DFT results

According to r2SCAN with spin–orbit coupling, lithium zinc hydride (Li4ZnH6) (Cc) has a valence-band spin-splitting energy of 5 meV and a conduction-band spin splitting of 3 meV.
According to r2SCAN with spin–orbit coupling, CaCuScTeSe2 (Cmcm) has a valence-band spin-splitting energy of 0.00 meV, a spin-splitting parameter α of the valence band of 0.00 eV Å, a conduction-band spin splitting of 0.00 meV and a linear spin-splitting coefficient of the conduction band of 0.00 eV Å.
According to r2SCAN with spin–orbit coupling, Tl2GeCl2F4 (C2/m) has a valence-band spin-splitting energy of 0.00 meV, a spin-splitting parameter α of the valence band of 0.00 eV Å, a conduction-band spin splitting of 0.00 meV and a linear spin-splitting coefficient of the conduction band of 0.00 eV Å.
At the r2SCAN with spin–orbit coupling level, SrZrSi3O9 (P-6c2) shows a valence-band spin-splitting energy of 4 meV and a conduction-band spin splitting of 0.00 meV.
According to r2SCAN with spin–orbit coupling, C28H32N6 (P-1) has a valence-band spin-splitting energy of 0.00 meV, a spin-splitting parameter α of the valence band of 0.00 eV Å, a conduction-band spin splitting of 0.00 meV and a linear spin-splitting coefficient of the conduction band of 0.00 eV Å.
According to r2SCAN with spin–orbit coupling, Mg2Te3O8 (C2/c) has a valence-band spin-splitting energy of 0.00 meV, a spin-splitting parameter α of the valence band of 0.00 eV Å, a conduction-band spin splitting of 0.00 meV and a linear spin-splitting coefficient of the conduction band of 0.00 eV Å.
At the r2SCAN with spin–orbit coupling level, Sn2TeAt2 (R-3m) shows a valence-band spin-splitting energy of 0.00 meV, a spin-splitting parameter α of the valence band of 0.00 eV Å, a conduction-band spin splitting of 0.00 meV and a linear spin-splitting coefficient of the conduction band of 0.00 eV Å.
At the r2SCAN with spin–orbit coupling level, Ca2ScTaO6 (P21/m) shows a valence-band spin-splitting energy of 0.00 meV, a spin-splitting parameter α of the valence band of 0.00 eV Å, a conduction-band spin splitting of 0.00 meV and a linear spin-splitting coefficient of the conduction band of 0.00 eV Å.
At the r2SCAN with spin–orbit coupling level, sodium copper sulfide (NaCuS2) (Pnnm) shows a valence-band spin-splitting energy of 0.00 meV, a spin-splitting parameter α of the valence band of 0.00 eV Å, a conduction-band spin splitting of 0.00 meV and a linear spin-splitting coefficient of the conduction band of 0.00 eV Å.
At the r2SCAN with spin–orbit coupling level, silver copper vanadium oxide (AgCuV2O6) (C2/c) shows a valence-band spin-splitting energy of 0.00 meV, a spin-splitting parameter α of the valence band of 0.00 eV Å, a conduction-band spin splitting of 0.00 meV and a linear spin-splitting coefficient of the conduction band of 0.00 eV Å.
According to r2SCAN with spin–orbit coupling, KInCl2F2 (P4/mmm) has a valence-band spin-splitting energy of 0.00 meV, a spin-splitting parameter α of the valence band of 0.00 eV Å, a conduction-band spin splitting of 0.00 meV and a linear spin-splitting coefficient of the conduction band of 0.00 eV Å.
At the r2SCAN with spin–orbit coupling level, SrCa2ZnF8 (P2/m) shows a valence-band spin-splitting energy of 0.00 meV, a spin-splitting parameter α of the valence band of 0.00 eV Å, a conduction-band spin splitting of 0.00 meV and a linear spin-splitting coefficient of the conduction band of 0.00 eV Å.
According to r2SCAN with spin–orbit coupling, barium strontium uranium oxide (BaSr4U3O14) (Cmce) has a valence-band spin-splitting energy of 0.00 meV, a spin-splitting parameter α of the valence band of 0.00 eV Å, a conduction-band spin splitting of 0.00 meV and a linear spin-splitting coefficient of the conduction band of 0.00 eV Å.
According to r2SCAN with spin–orbit coupling, HgC10N2H8Br2 (Cmmm) has a valence-band spin-splitting energy of 0.00 meV, a spin-splitting parameter α of the valence band of 0.00 eV Å, a conduction-band spin splitting of 0.00 meV and a linear spin-splitting coefficient of the conduction band of 0.00 eV Å.
According to r2SCAN with spin–orbit coupling, RhSnSbO6 (P42nm) has a valence-band spin-splitting energy of 9 meV, a spin-splitting parameter α of the valence band of 0.08 eV Å and a conduction-band spin splitting of 0.00 meV.
According to r2SCAN with spin–orbit coupling, C16H17ClN4OS (P-1) has a valence-band spin-splitting energy of 0.00 meV, a spin-splitting parameter α of the valence band of 0.00 eV Å, a conduction-band spin splitting of 0.00 meV and a linear spin-splitting coefficient of the conduction band of 0.00 eV Å.
According to r2SCAN with spin–orbit coupling, ZnO (P63mc) has a valence-band spin-splitting energy of 0.00 meV and a conduction-band spin splitting of 0.00 meV.
At the r2SCAN with spin–orbit coupling level, rhenium iodide (ReI3) (P2_1/m) shows a valence-band spin-splitting energy of 0.00 meV, a spin-splitting parameter α of the valence band of 0.00 eV Å, a conduction-band spin splitting of 0.00 meV and a linear spin-splitting coefficient of the conduction band of 0.00 eV Å.
According to r2SCAN with spin–orbit coupling, Y2H2TeSe (P-3m1) has a valence-band spin-splitting energy of 0.00 meV, a spin-splitting parameter α of the valence band of 0.00 eV Å, a conduction-band spin splitting of 0.00 meV and a linear spin-splitting coefficient of the conduction band of 0.00 eV Å.
According to r2SCAN with spin–orbit coupling, strontium cobalt tantalum oxide (Sr2CoTaO6) (Fm-3m) has a valence-band spin-splitting energy of 0.00 meV, a spin-splitting parameter α of the valence band of 0.00 eV Å, a conduction-band spin splitting of 0.00 meV and a linear spin-splitting coefficient of the conduction band of 0.00 eV Å.
At the r2SCAN with spin–orbit coupling level, CsYP2Se5S2 (C2) shows a valence-band spin-splitting energy of 7 meV, a spin-splitting parameter α of the valence band of 0.12 eV Å, a conduction-band spin splitting of 7 meV and a linear spin-splitting coefficient of the conduction band of 0.32 eV Å.
According to r2SCAN with spin–orbit coupling, RbCaBiI6 (P312) has a valence-band spin-splitting energy of 97 meV and a conduction-band spin splitting of 260 meV.
According to r2SCAN with spin–orbit coupling, Pb2HIO6 (P1) has a valence-band spin-splitting energy of 2 meV, a spin-splitting parameter α of the valence band of 0.21 eV Å and a conduction-band spin splitting of 0.00 meV.
At the r2SCAN with spin–orbit coupling level, yttrium bismuth molybdenum oxide (YBi3Mo2O12) (C2/c) shows a valence-band spin-splitting energy of 0.00 meV, a spin-splitting parameter α of the valence band of 0.00 eV Å, a conduction-band spin splitting of 0.00 meV and a linear spin-splitting coefficient of the conduction band of 0.00 eV Å.
According to r2SCAN with spin–orbit coupling, Cs2NaAs7 (P21/c) has a valence-band spin-splitting energy of 0.00 meV, a spin-splitting parameter α of the valence band of 0.00 eV Å, a conduction-band spin splitting of 0.00 meV and a linear spin-splitting coefficient of the conduction band of 0.00 eV Å.
At the r2SCAN with spin–orbit coupling level, C13H17BrN2O (P2_1) shows a valence-band spin-splitting energy of 10 meV, a spin-splitting parameter α of the valence band of 0.08 eV Å and a conduction-band spin splitting of 0.00 meV.
At the r2SCAN with spin–orbit coupling level, Nb4Co5Bi5 intermetallic (I-4) shows a valence-band spin-splitting energy of 22 meV, a spin-splitting parameter α of the valence band of 0.18 eV Å, a conduction-band spin splitting of 6 meV and a linear spin-splitting coefficient of the conduction band of 0.16 eV Å.
According to r2SCAN with spin–orbit coupling, bismuth fluoride (BiF5) (C2/c) has a valence-band spin-splitting energy of 0.00 meV, a spin-splitting parameter α of the valence band of 0.00 eV Å, a conduction-band spin splitting of 0.00 meV and a linear spin-splitting coefficient of the conduction band of 0.00 eV Å.
At the r2SCAN with spin–orbit coupling level, TlTiO(PO4) (Pnna) shows a valence-band spin-splitting energy of 0.00 meV, a spin-splitting parameter α of the valence band of 0.00 eV Å, a conduction-band spin splitting of 0.00 meV and a linear spin-splitting coefficient of the conduction band of 0.00 eV Å.
At the r2SCAN with spin–orbit coupling level, RbCdB3O6 (C2/c) shows a valence-band spin-splitting energy of 0.00 meV, a spin-splitting parameter α of the valence band of 0.00 eV Å, a conduction-band spin splitting of 0.00 meV and a linear spin-splitting coefficient of the conduction band of 0.00 eV Å.
According to r2SCAN with spin–orbit coupling, Na3SeF (Pm-3m) has a valence-band spin-splitting energy of 0.00 meV, a spin-splitting parameter α of the valence band of 0.00 eV Å, a conduction-band spin splitting of 0.00 meV and a linear spin-splitting coefficient of the conduction band of 0.00 eV Å.
At the r2SCAN with spin–orbit coupling level, HfAs2O7 (C2/c) shows a valence-band spin-splitting energy of 0.00 meV, a spin-splitting parameter α of the valence band of 0.00 eV Å, a conduction-band spin splitting of 0.00 meV and a linear spin-splitting coefficient of the conduction band of 0.00 eV Å.